First-principles data

Formula & Space group & Method & Remark & Result \\
\hline
tetragonal Ga₂AlBN₄ & P4̄2m & DFT (PBEsol) & - & reciprocal of the direction-averaged inverse hole effective mass 0.613 m₀; G_Hill 140.7 GPa; Young's modulus E in the Hill approximation 349.7 GPa; stiffness matrix element C11 356.9 GPa; stiffness matrix element C12 160.4 GPa \\
trigonal TiSi₂C₃ & P3m1 & DFT (PBEsol) & doubtful & reciprocal of the direction-averaged inverse hole effective mass 0.810 m₀ \\
triclinic ordered In₀.₅Ga₀.₅AsO₄ & P1̄ & DFT-LDA & - & reciprocal of the direction-averaged inverse hole effective mass 1.742 m₀ \\
tetragonal In₂BP₃ & I4̄m2 & rev-vdW-DF2 & doubtful: the gap is so narrow that the bands may be inverted & reciprocal of the direction-averaged inverse hole effective mass 0.124 m₀ \\